When ordered Cu3Ta0.875Nb0.125Se4 (space group P-43m) is calculated with r2SCANh, the calculated band-gap energy is 2.34 eV.